{"formula": "LaCd3InSe5", "sg": "P3m1", "xc": "r2SCAN", "average volume per atom [Å³/atom]": 30.2}
{"formula": "ilmenite-type calcium tin oxide", "case": "temperature: 300", "measured": "CaSnO3 (Pnma): thermal conductivity = 0.0333 W/(cm K) (338.6 K, specimen density 5.08 g/cm3, 0.57% water absorption)", "xc": "Boltzmann equation in PET-MAD (on a structure that the potential relaxed and DFT didn't)", "mean phonon thermal conductivity κ_ph at room temperature from the Peierls-Boltzmann equation with a learned interatomic potential [W m⁻¹ K⁻¹]": 11.60, "MLIP-BTE lattice thermal conductivity κ_L in the best-conducting direction at room temperature [W m⁻¹ K⁻¹]": 12.70, "Boltzmann-transport lattice thermal conductivity κ_l along the poorest-conducting direction at room temperature from a machine-learned force field [W m⁻¹ K⁻¹]": 9.40, "highest-to-lowest directional ratio of lattice thermal conductivity κ_l at room temperature obtained by solving the BTE with a machine learning potential (MLP)": 1.35, "average lattice thermal conductivity without isotope scattering at room temperature from the Boltzmann transport equation with a machine-learned interatomic potential [W m⁻¹ K⁻¹]": 11.70, "phonon ⟨Γ/ω⟩ at room temperature (MLIP, BTE) [%]": 1.5}